Calculated properties

crystal & system & functional & remark & ΔE_mix vs. isostructural 2D Hf3SeS5 and 2D Zr3SeS5 [meV/atom] \\
\hline
HfZr2SeS5 & nanosheet & hybrid DFT (HSE06) & doubtful: it includes the strain energy of another functional's geometry & 0.411 \\